First-principles data

vdW-DF-C09 run on Na3GaI4 [I4/mmm], neutral Na vacancy (site 1 of 2), 32-atom supercell (remark: doubtful: the moment doesn't fit the electron count, so bands are partly filled on this k-mesh) finished: cell spin magnetic moment = 0.535 μB, highest spin moment of any atom = 0.049 μB